DFT results

Crystal	Case	Functional	Remark	Breaking Sc-O bond distance at the TS [Å]	Bader charge on the adsorbate in the transition state (net) [e]	Zero-point vibrational energy correction to the forward reaction barrier [eV]
reaction Sc(acac)3* → Sc(acac)2* + acac* on Al/Sc-terminated Al3Sc(111) precovered with 10.3 Sc per nm²	2.03 nm² cell, acac: acetylacetonate	rev-vdW-DF2	the saddle has no imaginary mode on a rigid slab	2.51	-8.29	-0.06